Computed values

crystal & method & result \\
\hline
P21/m ZrTe3(001) on I-42d SiO2(100) & r²SCAN+rVV10 & shortest distance across 3.45 Å; interface dipole 0.00 eV \\
Pd$_2$Si(10$\bar{1}$0) (P$\bar{6}$2m)/SrSiO$_3$(10$\bar{1}$) (C2/c) interface & r²SCAN+rVV10 & shortest distance across 1.71 Å; interface dipole 1.39 eV \\
P63/mmc CuS(0001) on Pmc21 AlInN2(010) [wurtzite (10-10)] & r²SCAN+rVV10 & shortest distance across 2.01 Å; interface dipole 0.85 eV \\
Mo$_2$C(010) (Pbcn)/Ga$_2$O$_3$(10$\bar{1}$1) (R$\bar{3}$c) interface & r²SCAN+rVV10 & shortest distance across 2.05 Å; interface dipole -1.13 eV \\
PaN(111) (Fm$\bar{3}$m)/4H SiC(0001)A interface & r²SCAN+rVV10 & shortest distance across 2.23 Å; interface dipole -2.79 eV \\
Pbcn W2C(010) on Pnma Ca2Ge(001) & r²SCAN+rVV10 & shortest distance across 2.35 Å; interface dipole 1.87 eV \\
W$_2$C(010) (Pbcn)/YAlO$_3$(110) (Pnma) interface & r²SCAN+rVV10 & shortest distance across 2.01 Å; interface dipole 1.54 eV \\
NbAs(001) (I4$_1$md)/Sc$_2$Si$_2$O$_7$(010) (C2/m) interface & r²SCAN+rVV10 & shortest distance across 2.96 Å; interface dipole 0.11 eV \\
CuS(0001) (P6$_3$/mmc)/Ni$_3$Sn$_4$(100) (C2/m) interface & r²SCAN+rVV10 & shortest distance across 2.13 Å \\
Pmmn Cu3Al(100) on F-43m BN(111)B & r²SCAN+rVV10 & shortest distance across 1.93 Å; interface dipole -1.56 eV \\
R3m GeTe(11-20) on F-43m BN(100) & r²SCAN+rVV10 & shortest distance across 1.96 Å \\
Mo$_2$C(010) (Pbcn)/BaSi$_2$O$_5$(100) (Pnma) interface & r²SCAN+rVV10 & shortest distance across 2.21 Å; interface dipole 3.77 eV \\
TiSi$_2$(010) (Cmcm)/MgIn$_2$S$_4$(100) (Fd$\bar{3}$m) interface & r²SCAN+rVV10 & shortest distance across 2.48 Å \\
ZnSe$_2$(100) (Pa$\bar{3}$)/SiC(100) (F$\bar{4}$3m) interface & r²SCAN+rVV10 & shortest distance across 2.00 Å \\